Calculated properties

W5Si3 [I4/mcm], dilute Sb solute; r2SCAN (remark: it replaces Si; with a chemical potential of -0.47 eV for the replaced atom); solution enthalpy referenced to the pure solute element: 2.57 eV
β-MoB2 [R-3m], dilute Al solute; r2SCAN (remark: it replaces Mo; with a chemical potential of -1.35 eV for the replaced atom); solution enthalpy referenced to the pure solute element: 0.27 eV
gold (Au) [Fm-3m, #225], isolated Si impurity; r2SCAN (remark: it replaces Au); solution enthalpy referenced to the pure solute element: 0.94 eV; heat of solution ΔH_sol at the solubility limit: 1.04 eV; change in volume on solute incorporation: -2.0 Å³ per solute atom; strongest solute–vacancy binding energy among neighboring sites: 0.22 eV
NiPtZn3Sn2 intermetallic [P6_3/mmc, #194], isolated Se impurity; r2SCAN (remark: it replaces Zn; with a chemical potential of -0.17 eV for the replaced atom); solution enthalpy referenced to the pure solute element: 0.21 eV
antiperovskite Sc3SnC, isolated Al impurity; r2SCAN (remark: it replaces Sn; with a chemical potential of -2.75 eV for the replaced atom); solution enthalpy referenced to the pure solute element: -1.98 eV
delta-tungsten mononitride [P-6m2, #187], isolated Zn impurity; r2SCAN (remark: it replaces W; with a chemical potential of 0.0 eV for the replaced atom); solution enthalpy referenced to the pure solute element: -0.91 eV
Mg2CoRh5B2 [P4/mbm], dilute Zr solute; r2SCAN (remark: it replaces Mg; with a chemical potential of -1.59 eV for the replaced atom); solution enthalpy referenced to the pure solute element: -2.85 eV
fcc palladium, isolated Mn impurity; r2SCAN (remark: it replaces Pd); solution enthalpy referenced to the pure solute element: -1.60 eV; heat of solution ΔH_sol at the solubility limit: -0.01 eV; change in volume on solute incorporation: -0.5 Å³ per solute atom; magnetic moment m of the solute: 4.2 μB